DFT results

Crystal; Method; Remark; Standard deviation over sites of the transition level (+1/0) [eV]; Standard deviation over sites of the transition level (0/-1) [eV]; Standard deviation over sites of the transition level above valence band (+1/0) [eV]; Standard deviation over sites of the transition level above valence band (0/-1) [eV]
substitutional N at the O site in low-density amorphous InGaZnO4 (ρ = 4.75 g/cm³); r²SCAN; "a learned potential made the glass; not checked against measurements, and a related check on crystals missed; a single hole may be bound too weakly"; 0.39; 0.26; 0.43; 0.33